DFT results

Within r2SCAN with semicore states, an O atom (bonded to 3 Ga at 1.84 to 1.96 Å) in a-InGaZnO4 (cooling rate 270 K/ps) (pristine, quenched model 3) (remark: such values missed their lab check; a learned potential made the glass) is found to have a C_Q (e²qQ/h) of ¹⁷O of 6.62 MHz.